Within SevenNet-l3i5 (machine-learned potential), Pt4Se3S (Pm-3m) (remark: doubtful: the cell and its end members may not have kept one structure) is found to have an E_mix (ref. PtS and PtSe, both Fm-3m) of 9.029 meV/atom.